First-principles data

When a C atom (in CH3; bonded to 3 H, and to C of the surface) of reacted InMe3 (split into C2H6In (on O) and C2H6 (with CH3 from the slab, with no bond to the surface)) on α-cristobalite SiO2(101) surface with 4.9 OCH3 groups per nm² (θ = 0.61 nm⁻²) is calculated with PBEsol ΔSCF on r2SCAN+rVV10 geometries (remark: its lab check passed, but had no case like this; other products may be lower), the binding energy Eb of the carbon 1s level with respect to the vacuum level of the surface without adsorbates (calibrated to one measured line) is 289.65 eV. We ran PBEsol ΔSCF on r2SCAN+rVV10 geometries on a C atom (bonded to O and 2 C, and to N of the surface) of intact adsorbed hexafluoroacetylacetone (enol) on aminated monoclinic HfO2(001) (bridging NH2: 3.8 nm⁻², bridging OH: 3.8 nm⁻²) (θ = 0.95 nm⁻²) (remark: its lab check passed, but had no case like this; the surface is metastable, as it has a lower form; at best metastable, as a reacted form is lower; a bond of the surface opens) and found that its binding energy Eb of the carbon 1s level with respect to the vacuum level of the surface without adsorbates (calibrated to one measured line) is 292.34 eV. We ran RPBE ΔSCF on r2SCAN+rVV10 geometries on a C atom (bonded to 2 H and 2 C) of intact adsorbed (3-aminopropyl)triethoxysilane on bare Cu(111) (coverage 0.67 per nm²) (remark: its lab check passed, but had no case like this) and found that its C 1s BE (vs. EF, one-point calibration to experiment) is 284.95 eV. When a C atom (in C5HF6O2; bonded to H and 2 C) of reacted hexafluoroacetylacetone (enol) (split into C5HF6O2 (on Ti) and H (on O)) on bare rutile TiO2(110) (coverage 0.87 per nm²) is calculated with r2SCAN ΔSCF on r2SCAN+rVV10 geometries (remark: its lab check passed, but had no case like this; other products may be lower), the binding energy Eb of the carbon 1s level with respect to the vacuum level of the surface without adsorbates (calibrated to one measured line) is 290.46 eV. When a C atom (bonded to 3 H and N) of intact adsorbed HNEtMe on bare TiN (100) substrate (θ = 0.86 nm⁻²) is calculated with r2SCAN ΔSCF on r2SCAN+rVV10 geometries (remark: its lab check passed, but had no case like this; the hole is probably overscreened in this small cell), the C 1s BE (vs. EF, one-point calibration to experiment) is 287.15 eV. We ran r2SCAN ΔSCF on r2SCAN+rVV10 geometries on a C atom (bonded to 3 H and C; C-C 1.47 Å) of intact adsorbed acetylacetone (enol) on AlN(0001) with 3/4 ML of F (1 ML = one per top-layer Al atom) (θ = 1.00 nm⁻²) (remark: its lab check passed, but had no case like this; the slab has an unscreened polarization field; the slab's own field lowers the top's lines by roughly 0.55 eV against the substrate's; a bond of the surface opens) and found that its binding energy Eb of the carbon 1s level with respect to the vacuum level of the surface without adsorbates (calibrated to one measured line) is 290.60 eV. When a C atom (in C11H19O2; bonded to 4 C; one of 2 alike) of reacted 2,2,6,6-tetramethyl-3,5-heptanedione (enol) (split into C11H19O2 (on Cu) and H (on O)) on bare Cu2O (111) substrate (θ = 0.81 nm⁻²) is calculated with r2SCAN ΔSCF on r2SCAN+rVV10 geometries (remark: its lab check passed, but had no case like this; another termination may be more stable; the surface is metastable, as it has a lower form; includes a rearrangement of the slab; other products may be lower), the binding energy Eb of the carbon 1s level with respect to the vacuum level of the surface without adsorbates (calibrated to one measured line) is 290.59 eV. When a C atom (bonded to 3 H and Si; one of 3 alike) of intact adsorbed SiMe3(NMe2) on fluorinated wurtzite ZnO(10-10), with 11.9 F per nm² (coverage 0.75 per nm²) is calculated with HSE06 ΔSCF on r2SCAN+rVV10 geometries (remark: its lab check passed, but had no case like this; the surface is metastable, as it has a lower form; a bond of the surface opens), the binding energy Eb of the carbon 1s level with respect to the vacuum level of the surface without adsorbates (calibrated to one measured line) is 290.82 eV. When a C atom (in C4H11NSi; bonded to 3 H and C; one of 2 alike) of reacted SiH3(NEt2) (split into C4H11NSi (on Ir and O), OH (with O from the slab, with no bond to the surface) and H (on Ir)) on Ir(111), with a quarter layer of O in fcc hollows (2×2) (coverage 0.98 per nm²) is calculated with RPBE ΔSCF on r2SCAN+rVV10 geometries (remark: its lab check passed, but had no case like this; other products may be lower; the hole is probably overscreened in this small cell), the C 1s BE (vs. EF, one-point calibration to experiment) is 284.70 eV. When a C atom (bonded to 3 H and C; one of 8 alike) of intact adsorbed Hf(OiPr)4 on pristine Mo(110) (θ = 0.65 nm⁻²) is calculated with RPBE ΔSCF on r2SCAN+rVV10 geometries (remark: its lab check passed, but had no case like this), the C 1s BE (vs. EF, one-point calibration to experiment) is 284.89 eV. We ran HSE06 ΔSCF on r2SCAN+rVV10 geometries on a C atom (in a molecule with no bond to the surface; bonded to 2 H, N and C; C-N 1.46 Å, C-C 1.53 Å; one of 5 alike) of intact adsorbed Ta(NtBu)(NEt2)3 on Si3N4(0001) (β phase, NH2: 6.0 nm⁻², NH: 6.0 nm⁻²) (θ = 0.67 nm⁻²) (remark: its lab check passed, but had no case like this) and found that its binding energy Eb of the carbon 1s level with respect to the vacuum level of the surface without adsorbates (calibrated to one measured line) is 290.29 eV. When a C atom (bonded to H, C and S, and to Ge of the surface; one of 2 alike) of intact adsorbed thiophene on bare Ge(100), with buckled dimers (p(2×2)) (coverage 0.78 per nm²) is calculated with r2SCAN ΔSCF on r2SCAN+rVV10 geometries (remark: its lab check passed, but had no case like this), the binding energy Eb of the carbon 1s level with respect to the vacuum level of the surface without adsorbates (calibrated to one measured line) is 289.50 eV. We ran PBEsol ΔSCF on r2SCAN+rVV10 geometries on a surface C atom (bonded to C and 3 Si; 0.1 Å above the adsorbate-free surface's top heavy atom) beside adsorbed atomic O on bare 4H-SiC(11-20) (θ = 0.93 nm⁻²) (remark: a bond of the surface opens) and found that its binding energy Eb of the carbon 1s level with respect to the vacuum level of the surface without adsorbates (calibrated to one measured line) is 289.71 eV and its C 1s chemical shift referenced to the substrate's own C 1s line is 1.61 eV. When a C atom (in a molecule with no bond to the surface; bonded to 3 H and N; one of 2 alike) of intact adsorbed 1,3-dimethylimidazol-2-ylidene on OH- and H-passivated Si(100)-2×1 (one of each per dimer, OH lining one side of the row and H the other) (θ = 0.85 nm⁻²) is calculated with PBEsol ΔSCF on r2SCAN+rVV10 geometries (remark: the surface is metastable, as it has a lower form; at best metastable, as a reacted form is lower), the binding energy Eb of the carbon 1s level with respect to the vacuum level of the surface without adsorbates (calibrated to one measured line) is 291.42 eV. When a C atom (bonded to 3 H and C) of intact adsorbed BuSH on bare (-111) surface of monoclinic ZrO2 (θ = 0.75 nm⁻²) is calculated with r2SCAN ΔSCF on r2SCAN+rVV10 geometries (remark: its lab check passed, but had no case like this; at best metastable, as a reacted form is lower), the binding energy Eb of the carbon 1s level with respect to the vacuum level of the surface without adsorbates (calibrated to one measured line) is 289.71 eV. When a C atom (in C4H10AlO; bonded to 3 H and C; one of 2 alike) of the adsorbed product of the step AlMe2(OiPr) → AlMe(OiPr)* + Me* on bare Pt(111) (coverage 0.94 per nm²) is calculated with r2SCAN ΔSCF on r2SCAN+rVV10 geometries (remark: its lab check passed, but had no case like this; the program warned about the relaxation's electronic state; the product may have lower forms), the C 1s BE (vs. EF, one-point calibration to experiment) is 283.95 eV.